Computed values

HSE06-D3(BJ)//r2SCAN+rVV10 with a ωB97M-V cluster correction gives the etch step (*N)2(*NH)Sn(NH2) + HF(g) + H2O(g) → (*N)2(*NH)SnF + H2O(g) + NH3(g) (HF replacing NH2, with H2O as the proton's relay; Sn in place of the reacting Si atom) on β-Si3N4(0001) with 6.0 NH2 and 6.0 NH per nm² (1.50 nm² cell) (remark: r2SCAN+rVV10 missed its lab check on barriers; a proton is already shared or passed in the adsorbed state) an E_a (from the adsorbed state) of 0.46 eV.

HSE06-D3(BJ)//r2SCAN+rVV10 gives the reaction WF6 → WF5* + F* (dissociative adsorption) on bare α-quartz SiO2(0001), closed by siloxane bridges (1.44 nm² cell) (remark: r2SCAN+rVV10 missed its lab check on barriers; may be largely strain) an activation energy E_a measured from the adsorbed state of 2.73 eV, a ΔE_TS (vs. separated reactants) of 2.40 eV and an overall activation energy (maximum energy increase from any state to any later state) of 2.73 eV.

RPBE//r2SCAN+rVV10 gives the etch step (*Ge)2(*GeH)Ge(OH) + HF(g) + HF(g) → (*Ge)2GeF(OH) + *GeH2 + HF(g) (HF breaking the Ge-Ge dimer bond, with a second HF as the proton's relay) on (2×1)-reconstructed Ge(100) surface with one OH/H pair on every dimer and all OH on the same side of the row (at the Ge that starts bonded to O at 1.80, Ge at 2.44, Ge at 2.45 and Ge at 2.51 Å, whose 2.51 Å bond breaks, 1.28 nm² cell) (remark: r2SCAN+rVV10 missed its lab check on barriers; the relay never takes the proton) an E_a (from the adsorbed state) of 1.67 eV, a ΔE_TS vs. isolated reactants of 0.73 eV and an activation barrier in the backward direction from an intermediate of 1.26 eV.